At the HSE level, Re_Pb in β-lead(II) oxide (substituted fraction x = 1/16) (remark: doubtful: it includes the strain energy of another functional's geometry) shows a substitutional energy of 2.4 eV.
At the r²SCAN level, Ca_Y (site 1 of 3) in rhombohedral In2 N7 Sc2 Y3 in R3m, no. 160 (substituted fraction x = 1/9) shows a substitutional energy of 2.5 eV.
At the GGA-PBEsol level, Mn_Al (6-fold site) in δ-Al₃Ni₂ in P-3m1, no. 164 (substituted fraction x = 1/18) shows a substitutional energy of 1.7 eV.
According to MS0, Fe_Mo in wolframite-type magnesium molybdate (substituted fraction x = 1/4) (remark: doubtful: it includes the strain energy of another functional's geometry) has a substitutional energy of 6.0 eV.